Calculated properties

[r²SCAN] Pb3Ge2Si (Imm2): density of states within about 0.2 eV of the Fermi level = 0.118 states/eV per atom